We ran ωB97X-D3(BJ) on gaseous AlMe2(tBu)⁺ (doublet, cation of: (tert-butyl)dimethylaluminium) and found that its Hirshfeld charge q(Al) is 0.67 e, its net Hirshfeld charge of each methyl (CH3) ligand is -0.07 e, its Hirshfeld charge q(tBu) is 0.47 e, its Hirshfeld spin population on the Al atom is 0.13, its Hirshfeld spin population per CH3 ligand is 0.03 and its Hirshfeld spin population on the tert-butyl ligand is 0.80.
We ran PBEsol ΔSCF on r2SCAN+rVV10 geometries on a C atom (in C9H15Pt; bonded to 3 H and Pt; one of 3 alike) of the adsorbed product of the step Pt(MeCp)Me3 → C9H15Pt* + H* (Pt(MeCp)Me3 dissociates at a C-H bond of the ring's methyl) on Ru(0001), with a quarter layer of O in hcp hollows (2×2) (coverage 0.99 per nm²) (remark: not checked against measurements; the product may have lower forms; a charge-transfer final state, so the main line may lie higher) and found that its ΔEB(C 1s) relative to C bound to 3 H and Pt in Pt(MeCp)Me3 vapor, vacuum-referenced by adding the adsorbate-free surface's work function is -0.05 eV.
When the Si primary knock-on atom (PKA) in silica (α-quartz structure, bonded to 4 O, 180-atom cell at 0 K, kicked about 3° off the line of one of its bonds, towards that neighbour, 3° from pointing at a bonded neighbour, 109° from the c axis, on a line that passes 0.1 Å from the O atom 1.6 Å ahead, one trajectory after a recoil of 29.7 eV) is calculated with HSE06 on r2SCAN geometries (remark: not checked against measurements), the stored energy of the relaxed damage is 9.48 eV.
We ran PBEsol + Boltzmann transport with a constant mean free path on HfOsGe (P-62m, no. 189) (r2SCAN structure) (remark: the same calculation in r2SCAN missed its lab check; so anisotropic that a polycrystal's value can lie far from the mean) and found that its nH(295 K) from the magnitude of the mean Hall coefficient is 0.772 ×10²² cm⁻³ and its carrier Hall mobility normalised to a mean free path of 1 nm at 295 K is 5.09 cm2/V·s.
We ran optB86b-vdW on r2SCAN geometries on W diffusion by exchange with a vacancy in nickel monosilicide (Pnma, no. 62) (on Ni's site, paired with a vacancy of Ni, axes b < a < c) (remark: not checked against measurements) and found that its impurity–vacancy binding energy (positive if attractive) is 0.07 eV.
When the initial uptake of bis(ethylcyclopentadienyl)ruthenium after the inhibitor acetic acid (100 Pa; a layer with a one-molecule gap in each cell wherever it stays, which leaves SiOCH with none) on uncovered W(110) compared with a SiOCH surrogate, methylated amorphous SiO2 carrying 2.8 Si-bound CH3 and 1.4 OH per nm² (precursor at 10 Pa) is calculated with transition-state theory on optB88-vdW//r2SCAN+rVV10 (no better than guessing on published processes) (remark: r2SCAN+rVV10 missed its lab check on sticking probabilities; first steps on ideal surfaces, not a film's selectivity; one patch of a glass that a learned potential made; the limits are for a further step that takes 1 s or no time; the slab may have a lower form; this approach missed its lab check on selectivity; uptake on SiOCH may be too high; uptake on W(110) is rough), the log10 uptake-rate ratio, W(110) over SiOCH, at 150 °C (lower bound) is -4.7 and the upper limit of the common logarithm of the uptake rate on W(110) divided by that on SiOCH, 150 °C is -1.0.
We ran r2SCAN+rVV10 on substitutional fluorine at the O site in the 180° polarization domain wall lying on (100) in Pca2_1 Hf0.5Zr0.5O2 (with the tetragonal pattern reversed and the polar layers in register, cations ordered in planes that alternate along c, charge +1, defect at (0.25, 0.75, 0.25) of the non-polar parent's cell, 3-fold O site, one defect per 51 Å² of wall, wall moving with oxygen crossing the cation plane) (remark: not checked against measurements; uncorrected for its images' field, which can attract the wall) and found that its easier-direction activation barrier for a domain-wall step across the defect is 0.004 eV, its energy barrier for the DW to step through the point defect, hard direction of motion is 0.292 eV, its overall energy barrier for the domain wall to pass the defect, easier direction is 0.409 eV and its highest overall energy barrier for domain-wall motion past the defect in the harder direction is 0.426 eV.
We ran r2SCAN-D4//ωB97X-D3(BJ) on the gas-phase dissociative electron attachment e⁻ + InMe2 → InMe + CH3⁻ (remark: not checked against measurements) and found that its thermodynamic threshold energy at 0 K is 1.20 eV.
When anatase-phase TiO2 in which zirconium replaces 1 of the titanium atoms in 8 formula units ((001) film at -2% biaxial strain, space group P1, the ideal anatase cell's axes a ≤ b) is calculated with PBEsol on r2SCAN+rVV10 geometries (remark: not checked against measurements), the mean Born dynamical charge of titanium in the a direction is 6.49 e, the bb component of the Born effective charge tensor averaged over Ti sites is 6.49 e, the average Born effective charge of Ti along the c axis is 5.40 e, the mean Born dynamical charge of zirconium in the a direction is 5.87 e, the bb component of the Born effective charge tensor averaged over Zr sites is 5.87 e and the average Born effective charge of Zr along the c axis is 5.68 e.
When the gas-phase reaction Sc(OMe)3 + H2O → Sc(OH)(OMe)2 + MeOH is calculated with transition-state theory on ωB97M(2)//PBE0-D3(BJ) (remark: not checked against measurements; the saddle lies below the separated products; the reactants first form a complex; the barrier from the reactants' complex may be much higher), the decadic logarithm of the rate per molecule (s⁻¹) at T = 200 °C with 100 Pa of the co-reactant is 6.9 and the decadic logarithm of the rate per molecule (s⁻¹) at T = 400 °C with 100 Pa of the co-reactant is 6.9.
We ran ωB97X-D3(BJ) on gaseous ZrMeF3⁻ (doublet, anion of: trifluoro(methyl)zirconium) and found that its Zr–C distance is 2.291 angstrom, its distance from central Zr to ligand F is 1.991 angstrom, its θ_min(C–Zr–F) is 93 °, its widest angle at zirconium between Zr–C and Zr–F bonds is 134 °, its smallest F–Zr–F valence angle is 99 ° and its maximum F-Zr-F angle is 149 °.
When a free-standing (001) slab of antipolar orthorhombic (Pbca) ZrO2 with 6 cation layers (indexed on a 10.1 × 5.3 × 5.1 Å cell, at +3% biaxial strain, bare) is calculated with r2SCAN on r2SCAN+rVV10 geometries (remark: not checked against measurements), the specific surface energy (mean of both faces, relative to the equally strained crystal) is 1.62 J m-2, the energy relative to the unstrained bulk monoclinic (P21/c) phase is 588.3 meV per cation, the ΔE_bulk of the parent crystal at the same strain vs. the strain-free m-phase (P21/c) is 115.0 meV per cation and the absolute vacuum-level difference between the two surfaces is 0.00 eV.
We ran detailed balance with unit sticking on r2SCAN+rVV10//rev-vdW-DF2 on CH3C(CH2)CCH adsorbed on Ru/Si-terminated CsCl-type RuSi(110) (remark: the same calculation in rev-vdW-DF2 missed its lab check on binding energies) and found that its log10 of the desorption rate constant in s⁻¹ at 200 °C is -8.2, its log10 of the desorption rate constant in s⁻¹ at 300 °C is -3.3 and its log10 of the desorption rate constant in s⁻¹ at 400 °C is 0.1.
We ran r2SCAN with semicore states on an O atom (bonded to 1 In, 1 Ga and 2 Zn at 1.86 to 2.26 Å) in InGaZnO4 in the amorphous phase (defect-free, quenched sample 3) (remark: such values missed their lab check; a learned potential made the glass) and found that its C_Q (e²qQ/h) of ¹⁷O is -2.72 MHz.
When the reaction N-H* + RuO4 → N-RuO3(OH)* on amorphous Si2N2O with 1.7 NH2, 3.4 OH and 3.4 NH per nm² (1.18 nm² cell, gas at 10 Pa) is calculated with transition-state theory on rev-vdW-DF2//r2SCAN+rVV10 (remark: this method missed its lab check on sticking probabilities; an electron probably moves on adsorption; its edge-sharing tetrahedra may be unusually reactive; one patch of a glass that a learned potential made; the slab has a lower form; with estimated vibrations), the log10 of the surface reaction rate constant relative to the adsorbed state, k in s⁻¹, T = 250 °C is 0.5.
When the N-terminated NaCl-type TiN(111)/fcc Rh(111) heterostructure (listed from the bottom up, matched at 7:9 surface cells, strained by up to 0.9%, each crystal's close-packed rows turned from the last one's by 19°) is calculated with DFT-r2SCAN (remark: this method missed its lab check; an idealized interface; it has moments that may be an artifact), the work of adhesion of Rh on TiN is 2.03 J m-2.